Within r²SCAN, monoclinic Ca3Zr2Ta2N8 (C2/m, No. 12) is found to have a ρ of 6.35 g/cc, an energy above the convex hull of competing phases of 15 meV/atom and an energy of cohesion of 6.37 eV atom⁻¹.
tetragonal Co5Ir3P4 (P-42m, No. 111) was studied in r²SCAN, where its ρ equals 11.06 g/cc, its energy above the convex hull of competing phases equals 48 meV/atom, its energy of cohesion equals 5.30 eV atom⁻¹ and its total DOS at the Fermi energy equals 0.37 per eV per atom.
Within r²SCAN, rhombohedral Sr4MgRe2O12 (R-3, No. 148) is found to have a ΔH_f of -2.63 eV atom⁻¹.
rhombohedral Sr2CaTeO6 (R-3, No. 148) was studied in r²SCAN, where its donor level depth E_C − E_D (hydrogenic model) equals 47.95 meV, its effective Bohr radius of a hydrogenic donor equals 9.9 Å and its static dielectric constant for point-charge screening equals 15.5.
Within r²SCAN, Ni4SiP (Pmn21) is found to have a ρ of 7.38 g/cc, an energy above the convex hull of competing phases of 36 meV/atom, an energy of cohesion of 4.94 eV atom⁻¹ and a total DOS at the Fermi energy of 0.56 per eV per atom.
cubic IrInSn (F-43m, No. 216) was studied in r²SCAN, where its net magnetization equals 0.00 μ_B/atom.
ZnTe:P ([P] = 10^16.5 cm⁻³, growth temperature 700 °C, anion share 0.6) was studied in VASP (PBEsol with hybrid band edges), where its log10 of the hole concentration in cm⁻³ equals 16.60, its thermal ionisation energy of the acceptor equals 0.0447 eV and its thermodynamic supersaturation equals -0.636 eV.
tetragonal NaSiBO4 (I-4, No. 82) was studied in r²SCAN, where its ρ equals 2.79 g/cc, its energy above the convex hull of competing phases equals 7 meV/atom and its energy of cohesion equals 6.05 eV atom⁻¹.